Simulation summary

An In atom (bonded to 5 O; 3.52 Å from the defect) at an O vacancy holding two H (charge 0; as two H on metals; the missing O was bonded to 1 In, 1 Ga and 2 Zn; nearest metals Ga at 1.8 Å, Zn at 2.0 Å, In at 2.2 Å, Zn at 2.3 Å and In at 3.6 Å) in a-InGaZnO₄ cooled at a rate of 270 × 10¹² K/s was studied in r²SCAN (remark: such values missed their lab check, which had only other elements; a learned potential made the glass), where its quadrupole coupling C_Q of ¹¹⁵In equals -118 MHz and its field-gradient asymmetry η equals 0.77.